DFT results

We ran GFN1-xTB (tight binding) on ordered AlP₀.₈₇₅As₀.₁₂₅ in Pmm2, no. 25 (+2% strain along the [010] axis, no transverse cell relaxation) and found that its energy difference ΔE with respect to the unstrained lattice is 3.066 meV/atom and its uniaxial stress (tension positive) is 2.166 GPa.
When Al₂Ga in P3̄m1, no. 164 (+2.4% biaxial strain parallel to (0001), zero out-of-plane strain) is calculated with PBEsol, the density of states within about 0.2 eV of the Fermi energy is 0.390 states/eV per atom, the average v_F is 13.89 10⁵ m/s, the energy difference ΔE with respect to the unstrained lattice is 9.514 meV/atom and the average in-plane stress (tensile positive) is 3.255 GPa.